NiAu2Zn (P4mm), (110) surface, 8.1 Å film | r2SCAN meta-GGA | electronic DOS in a window of about ±0.2 eV centered on the Fermi energy: 0.460 states/eV per atom